At the r2SCAN+U+rVV10 level, orthorhombic TiV₂Cl₆ in Pnn2, no. 34 (remark: the magnetic order is undecided) shows a largest atomic moment of 2.50 μB, a magnetisation of 0.24 T and a lead of parallel spins over the best other order of -89 meV per magnetic atom.

According to r²SCAN, cubic LaPd₆Bi in Fm3̄m, no. 225 has a net moment of 0.00 μB/atom.

According to r2SCAN+rVV10, orthorhombic La₄BiO₄Cl in Cmmm, no. 65 has an energy of formation of -3.24 eV/atom.

According to r²SCAN, orthorhombic NaLiAu₂Si₂ in Imm2, no. 44 has a net moment of 0.00 μB/atom.